Compound  Symmetry  Case  Theory  Remark  Result
Cl-terminated Si(100)-(2×1), one Cl per dimer atom  -  etch step (*Ge)2SiCl2 → the surface without it + SiCl2(g) (SiCl2 leaving; once the site has reacted with 1 Cl2; Ge in place of two of the site's Si neighbours), 1.18 nm² surface cell  rev-vdW-DF2//r2SCAN+rVV10  not checked against measurements; includes the strain of a crowded layer  reaction energy excluding product desorption 0.46 eV
the gas-phase dissociative ionization e⁻ + HfMe(NMe2)2 → Hf(NMe2)2 + CH3⁺ + 2 e⁻  -  -  B2GP-PLYP-D3(BJ)//ωB97X-D3(BJ)  not checked against measurements  minimum energy thermochemically required for the reaction at 0 K 12.69 eV
methylated a-SiO2 slab modeling SiOCH, bearing 2.8 Si-CH3 groups and 1.4 OH groups per nm²  -  reaction O-H* + benzaldehyde → O-(benzaldehyde·H)*, 1.45 nm² supercell  rev-vdW-DF2//r2SCAN+rVV10  not checked against measurements; one patch of a glass that a learned potential made; the slab may have a lower form  reaction energy from the separated reactants to the adsorbed products -0.49 eV
hydroxylated bixbyite Y2O3(111), with 3.1 bridging OH per nm²  -  reaction OH* + MeSO3H → O3SMe* + H2O (surface group's replacement), 1.94 nm² cell  r2SCAN+rVV10  not checked against measurements  energy of the separated products relative to the separated reactants, at the best site found -1.94 eV
stack of 7 MoSe2 monolayers arranged as AbA BcB CaC AbA BcB CaC AbA  -  atomic planes listed from the bottom, A/B/C for anions and a/b/c for cations  HSE06 on r2SCAN+rVV10 geometries  not checked against measurements  fraction of the VBM state localized on layer 6 from the bottom 44 %; fraction of the VBM state localized on layer 7 from the bottom 15 %; CBM at 0.56 of Γ→K vs. vacuum (top surface) -4.122 eV; share of the CBM partial charge density in layer 1 from the bottom 22 %; share of the CBM partial charge density in layer 2 from the bottom 38 %; share of the CBM partial charge density in layer 3 from the bottom 26 %
gaseous PtMe2  -  name: dimethylplatinum  B2GP-PLYP-D3(BJ)//ωB97X-D3(BJ)  not checked against measurements  first vertical ionization energy 8.47 eV; adiabatic ionization energy 8.43 eV; electron affinity E(optimized neutral) − E(optimized anion) 0.78 eV; vertical detachment energy of the anion 1.99 eV
cubic CuZr2S4  #227  structure optimized with r2SCAN  LAK + Boltzmann transport with a constant mean free path  the same calculation in r2SCAN missed its lab check  single-band carrier concentration at 295 K from the absolute value of the mean RH 0.761 ×10²² cm⁻³; Hall mobility at 295 K normalized to a 1 nm mean free path 3.70 cm2/V·s
gas-phase reaction Sc(acac)3 → Sc(CH3C(O)CHCO)(acac)2 + CH3  -  acac: acetylacetonate  ωB97M(2)//PBE0-D3(BJ)  not checked against measurements  ΔrH(298 K) 390.3 kJ/mol
amorphous In-Zn oxide (In:Zn = 1:3)  -  In atom (bonded to 4 O and 1 H; to 5 O without the defect; 2.09 Å from the defect) at interstitial H (charge -1; as H on metal; nearest metals In at 2.0 Å, In at 2.1 Å, Zn at 2.4 Å, Zn at 2.6 Å and Zn at 2.7 Å)  r²SCAN  not checked against measurements; a learned potential made the glass; usually not the lowest form at this charge; without the cell's charged background, about 0.2 eV higher per unit of positive charge; with the core hole its sign may differ  In 1s BE shift (initial state only) vs. mean In BE of the defect-free film 0.28 eV; defect-induced initial-state shift in the In 1s binding energy of the same atom -0.01 eV
gas-phase dissociation AlHMe⁺ → AlMe + H⁺  -  -  ωB97M-V//ωB97X-D3(BJ)  not checked against measurements  fragmentation energy at 0 K 8.84 eV
aqueous half-reaction [Co(HO2)(H2O)5]²⁺ + e⁻ ⇌ [Co(HO2)(H2O)5]⁺  -  ligand, in any protonation state: peroxide  PBE0-D3(BJ)/SMD//B3LYP-D4 with 12 explicit outer waters  the method's mean absolute error on like measurements is 0.19 V; a ligand is largely a radical, so the oxidation state is only formal  standard electrode potential relative to the standard hydrogen electrode (SHE) 1.09 V
clean Mo(110)  -  reaction Ru(EtCp)2 → C14H17Ru* + H* (by C-H scission; Ru(EtCp)2 = bis(ethylcyclopentadienyl)ruthenium) at a full inhibitor layer of aniline (bound by aniline → C6H6N* + ½ H2; 2.6 per nm²), less one molecule per cell,, A = 1.54 nm², P = 10 Pa  transition-state theory on rev-vdW-DF2//r2SCAN+rVV10  not checked against measurements; with estimated vibrations  log10 of the net turnover frequency in s⁻¹ at 150 °C, neglecting competing reactions 4.2; log10 of the net turnover frequency in s⁻¹ at 250 °C, neglecting competing reactions 4.1; log10 of the net turnover frequency in s⁻¹ at 350 °C, neglecting competing reactions 4.1
removal of PF3 from gaseous Mo(PF3)5 to leave Mo(PF3)4  -  -  ωB97M-V//ωB97X-D3(BJ)  not checked against measurements  bond strength (BDE, 0 K) 1.63 eV
a-InGaZnO4 at a low density of 4.75 g/cm³  -  O atom (bonded to 3 In; 2.70 Å from the defect) at interstitial H (charge +1; as a hydroxyl; nearest metals In at 2.6 Å, In at 2.6 Å, Zn at 2.8 Å, In at 2.8 Å and Zn at 3.0 Å)  r²SCAN  such values missed their lab check; a learned potential made the glass  electric quadrupole coupling constant C_Q of the O-17 nucleus 4.18 MHz; ηQ 0.62
missing oxygen atom in amorphous In-Zn oxide with an In-to-Zn atomic ratio of 5:1  -  EF at the CBM, referenced to ½O2  HISS  a learned potential made the glass; not checked against measurements  sample-to-sample standard deviation of the sum of the lowest formation energy and the long-range migration barrier, charge state +2 0.26 eV
a-HfO2 with an OH site density of 6.7 sites/nm²  -  reaction O-H* + Ti(NMe2)4 → O-Ti(NMe2)3* + HNMe2 (Ti(NMe2)4 = tetrakis(dimethylamido)titanium), A = 1.19 nm², P = 10 Pa  transition-state theory on r2SCAN+rVV10  not checked against measurements; one patch of a glass that a learned potential made; other bonds change too  kB T² d ln k_des/dT for the gaseous product at 250 °C 0.71 eV; lg(A/s⁻¹), desorption of the gaseous product, T = 250 °C 19.4; log10 of the desorption rate constant of the gaseous product in s⁻¹ at 250 °C 12.5